{"formula": "monolayer boron phosphide on a polar monolayer of α-In2Se3-type Ga2Se3", "case": "2×2 on √3×√3 cells, rotated by 30°, the polar layer strained to fit, the polar layer's dipole away from boron phosphide, which lies on its sixfold side", "xc": "optB86b-vdW", "remark": "not checked against measurements", "VB edge position relative to E_vac on the upper side [eV]": -5.339, "conduction band edge E_c relative to the vacuum level on the upper side [eV]": -4.686}
{"formula": "AbbA BaC-stacked PtSSe/GaS heterobilayer with PtSSe on top, ordered Se-Pt-S from the bottom", "case": "atomic planes listed from the bottom, A/B/C for anions, layers strained to share one in-plane unit cell", "xc": "HSE06 on r2SCAN+rVV10 geometries", "remark": "not checked against measurements", "VBM relative to the vacuum level above (at 0.03 of the way from Γ to K) [eV]": -6.914, "share of the VBM partial charge density in layer 1 from the bottom [%]": 0.00, "share of the VBM partial charge density in layer 2 from the bottom [%]": 100, "E_CBM at wave vector 0.77 × ΓK w.r.t. the vacuum above the top surface [eV]": -4.650, "contribution of layer 1 from the bottom to the conduction band minimum [%]": 1, "contribution of layer 2 from the bottom to the conduction band minimum [%]": 99}
{"formula": "AbbA BaC-stacked ZrSSe/GaSe heterobilayer with ZrSSe on top, ordered Se-Zr-S from the bottom", "case": "atomic planes listed from the bottom, A/B/C for anions, layers strained to share one in-plane unit cell", "xc": "r2SCAN+rVV10", "remark": "not checked against measurements", "VBM relative to the vacuum level above (at 0.18 of the way from Γ to K) [eV]": -5.915, "share of the VBM partial charge density in layer 1 from the bottom [%]": 88, "share of the VBM partial charge density in layer 2 from the bottom [%]": 12, "CBM energy at the M point referenced to the top-surface vacuum level [eV]": -5.128, "contribution of layer 1 from the bottom to the conduction band minimum [%]": 0.00, "contribution of layer 2 from the bottom to the conduction band minimum [%]": 100}
{"formula": "bilayer of GaSe-type GaInS2 (S-Ga-In-S from the bottom) on PtSe2 in AbC AbbA stacking", "case": "atomic planes listed from the bottom, A/B/C for anions, layers strained to share one in-plane unit cell", "xc": "rev-vdW-DF2 with spin-orbit coupling", "remark": "not checked against measurements", "VBM relative to the vacuum level above (at 0.25 of the way from Γ to K) [eV]": -5.842, "share of the VBM partial charge density in layer 1 from the bottom [%]": 79, "share of the VBM partial charge density in layer 2 from the bottom [%]": 21, "E_C − E_vac (vacuum above, CBM at k = Γ + 0.48(M − Γ)) [eV]": -4.749, "contribution of layer 1 from the bottom to the conduction band minimum [%]": 93, "contribution of layer 2 from the bottom to the conduction band minimum [%]": 7}
{"formula": "a parallel bilayer of CdCl2 on HfSe2 in AbC BcA stacking", "case": "sites lettered from the bottom, anions in capitals, strained to a common lattice", "xc": "HSE06 on r2SCAN+rVV10 geometries", "remark": "not checked against measurements", "zone-center VBM energy with the top-side vacuum level set to zero [eV]": -6.130, "share of the VBM partial charge density in layer 1 from the bottom [%]": 100, "share of the VBM partial charge density in layer 2 from the bottom [%]": 0.00, "CBM energy at the M point referenced to the top-surface vacuum level [eV]": -4.770, "contribution of layer 1 from the bottom to the conduction band minimum [%]": 100, "contribution of layer 2 from the bottom to the conduction band minimum [%]": 0.00}
{"formula": "vertically stacked bilayer of ZrSSe over PtSe₂ (ZrSSe ordered Se-Zr-S from below) in AbC AbC stacking", "case": "atomic planes listed from the bottom, A/B/C for anions, layers strained to share one in-plane unit cell", "xc": "rev-vdW-DF2 with spin-orbit coupling", "remark": "not checked against measurements", "VBM relative to the vacuum level above (at 0.24 of the way from Γ to K) [eV]": -5.558, "share of the VBM partial charge density in layer 1 from the bottom [%]": 80, "share of the VBM partial charge density in layer 2 from the bottom [%]": 20, "CBM energy at the M point referenced to the top-surface vacuum level [eV]": -5.370, "contribution of layer 1 from the bottom to the conduction band minimum [%]": 1, "contribution of layer 2 from the bottom to the conduction band minimum [%]": 99}
{"formula": "AP-bilayer InTe of the GaSe type in AbbA BaaB stacking", "case": "sites labeled bottom to top, uppercase for anions and lowercase for cations", "xc": "rev-vdW-DF2", "remark": "not checked against measurements", "VB edge position relative to E_vac on the upper side [eV]": -5.273, "conduction band edge E_c relative to the vacuum level on the upper side [eV]": -4.351}
{"formula": "one monolayer of Si₂STe in the SnS structure type, oriented with Si,S above and Si,Te below", "case": "optimized from a polar starting geometry", "xc": "r2SCAN+rVV10", "remark": "not checked against measurements; another form is lower than the polar one", "E_VBM − E_vac,above at k = 0.78·ΓX [eV]": -4.698, "conduction band minimum relative to the vacuum above (at 0.11 of the way from Y to S) [eV]": -3.712}